Task: estimate the DFT (r2SCAN) result for Cd2PtPd2O8 (C2/m).
Answer: m_h* (harmonic average over directions) 3.180 m0 and optical transition energy (median) 4.303 eV

Q: What does WC give for Cu2MgSiSSe3 (Cm) ((001) in-plane biaxial strain of +1.6%)?
A: The m_h* (harmonic average over directions) is 0.441 m0.

Task: estimate the mBJ result for Nb2SbO7F (Cmmm) ((001) in-plane biaxial strain of +1.5%) (remark: doubtful).
Answer: m_h* (harmonic average over directions) 2.872 m0

Q: What does DFT (r2SCAN) give for Al7GaSb2As6 (Pm)?
A: The m_h* (harmonic average over directions) is 0.238 m0.

Q: What does TASK give for HfZnO3 (R-3c)?
A: The m_h* (harmonic average over directions) is 1.383 m0.

Q: What does rVV10 give for CH4N2O (P21212)?
A: The m_h* (harmonic average over directions) is 2.856 m0.

Q: What does DFT (r2SCAN) give for KNiSbBr2Cl4 (C2)?
A: The m_h* (harmonic average over directions) is 3.042 m0 and the largest on-site spin moment is 1.610 μB.

Q: What does DFT (r2SCAN) give for GaRb6BAs4 (C2) (in the Cs6GaBAs4 lattice)?
A: The m_h* (harmonic average over directions) is 1.794 m0.

Q: What does hybrid DFT (HSE06) give for GaScO3 (Pmn21) (remark: doubtful)?
A: The m_h* (harmonic average over directions) is 1.916 m0.

Task: estimate the r2SCAN+D3(BJ) result for C12H10Cl2HgN2O4 (P-1) (remark: doubtful).
Answer: m_h* (harmonic average over directions) 2.049 m0

Task: estimate the TASK result for C3H5NTe2 (P-1) (remark: doubtful).
Answer: m_h* (harmonic average over directions) 2.248 m0

Q: What does DFT (LDA) give for SnHf2S2Se4 (P3m1) (at 1 GPa) (remark: doubtful: the gap is so narrow that the bands may be inverted)?
A: The m_h* (harmonic average over directions) is 0.246 m0.

Task: estimate the DFT (r2SCAN) result for Cs2AuI3Br2 (P-1) (remark: doubtful).
Answer: m_h* (harmonic average over directions) 0.103 m0

Q: What does DFT (r2SCAN) give for In3LuSr2O8 (R-3m)?
A: The m_h* (harmonic average over directions) is 2.073 m0.

Task: estimate the DFT (PBEsol) result for Ca3Bi3As2PS3 (Cm).
Answer: m_h* (harmonic average over directions) 0.407 m0

Task: estimate the EV93 result for HgCaBaP2 (P1) (P1 ordered phase, 64% dissimilar pairs).
Answer: m_h* (harmonic average over directions) 0.369 m0

Q: What does DFT (PBEsol) give for Hf2N2O (C2/m) (+2% biaxial strain parallel to (001), zero out-of-plane strain)?
A: The m_h* (harmonic average over directions) is 0.887 m0, the energy difference ΔE with respect to the unstrained lattice is 14.40 meV/atom and the mean in-plane stress σ_∥ (positive = tensile) is 9.722 GPa.

Q: What does hybrid DFT (HSE06) give for Ni2VTaO6 (R3)?
A: The m_h* (harmonic average over directions) is 2.792 m0 and the largest on-site spin moment is 1.726 μB.

Task: estimate the rSCAN result for rock salt AlN (-3% strain applied along the [110] axis).
Answer: m_h* (harmonic average over directions) 0.577 m0, energy difference ΔE with respect to the unstrained lattice 14.76 meV/atom and σ (uniaxial, tension positive) -19.64 GPa

Task: estimate the r2SCAN+D3(BJ) result for β-acetonitrile (C2H3N) (Cmc21) (at 6 GPa).
Answer: m_h* (harmonic average over directions) 1.191 m0

Q: What does DFT (r2SCAN) give for ferroelectric TaLiO3 (R3c) (-1% strain applied along the [1-100] axis)?
A: The m_h* (harmonic average over directions) is 2.432 m0, the energy difference ΔE with respect to the unstrained lattice is 0.807 meV/atom and the σ (uniaxial, tension positive) is -2.205 GPa.

Q: What does DFT (r2SCAN) give for SiSn (I-4)?
A: The m_h* (harmonic average over directions) is 0.127 m0, the Hill shear modulus is 42.50 GPa, the E_VRH is 104.5 GPa, the c11 is 112.9 GPa and the c12 is 36.19 GPa.

Task: estimate the r2SCAN+D3(BJ) result for C16H10ZnN4S4 (C2) ((010) in-plane biaxial strain of +2%).
Answer: m_h* (harmonic average over directions) 4.323 m0, energy difference ΔE with respect to the unstrained lattice 0.395 meV/atom and mean in-plane stress σ_∥ (positive = tensile) 0.258 GPa

Q: What does AM05 give for BiLaKCsSe4 (P2/m) (remark: doubtful)?
A: The m_h* (harmonic average over directions) is 0.754 m0.

Task: estimate the r2SCAN+rVV10 result for cubic CdKF3 (remark: doubtful).
Answer: m_h* (harmonic average over directions) 1.002 m0

Q: What does rVV10 give for C17H22B10 (P-1) (remark: doubtful: the cell isn't fully relaxed)?
A: The m_h* (harmonic average over directions) is 4.850 m0.

Task: estimate the DFT (r2SCAN) result for TiGeO4 (Cmmm) (in the ZrGeO4 lattice).
Answer: m_h* (harmonic average over directions) 1.813 m0

Q: What does r2SCAN-L give for Pb2ZnMg3S4Se2 (P1) (in the Mg3ZnCd2S4Se2 lattice)?
A: The m_h* (harmonic average over directions) is 1.004 m0.

Q: What does hybrid DFT (HSE06) give for Al2AuLiSe4 (I-42m) (remark: doubtful)?
A: The m_h* (harmonic average over directions) is 0.819 m0.

Q: What does OFR2 give for AlGa5P2Sb4 (C2)?
A: The m_h* (harmonic average over directions) is 0.129 m0.

Q: What does DFT (r2SCAN) give for AlInO3 (R3c) ((0001) in-plane biaxial strain of -0.5%)?
A: The m_h* (harmonic average over directions) is 2.534 m0, the energy difference ΔE with respect to the unstrained lattice is 0.797 meV/atom and the mean in-plane stress σ_∥ (positive = tensile) is -2.530 GPa.

Q: What does DFT (PBEsol) give for Y2C3N6 (C2/m) ((001) in-plane biaxial strain of -1.2%) (remark: doubtful)?
A: The m_h* (harmonic average over directions) is 1.454 m0.